r²SCAN+rVV10 gives BiClHgO2 (space group P21/m) a calculated band-gap energy of 2.4 eV.
DFT-HSE06 gives Be2GaN4P (space group Pmn21) a calculated band-gap energy of 6.2 eV.
r²SCANh gives Ga14InO24Sb (space group P1) a calculated band-gap energy of 2.2 eV.
DFT-HSE06 gives Al7InMn3SrTe16 (space group P1) a calculated band-gap energy of 2.2 eV.